First-principles data

## W3S5Se (P3m1)
HSE06+D3(BJ) results
formation energy: -0.95 eV per atom